DFT results

Within HSE06+D3(BJ), an S vacancy near the interface of an amorphous SiO2 layer on a MoS2 monolayer (monolayer MoS2 side of interface 2, 1.5 Å in, site with 3 Mo neighbours) (remark: one site in one model; one charge is only metastable; the defect moves or rebonds away from this site; includes a wider rearrangement of the stack; not converged with the cell's size; this method missed its lab check) is found to have a vertical level above valence band of monolayer MoS2 (charge +2 to +1) of 0.27 eV, an E(q = +1, geometry of q = +2) − E(q = +1, relaxed geometry) of 0.41 eV and a ΔQ between the relaxed geometries of charge states +2 and +1 of 29.2 amu^½ Å.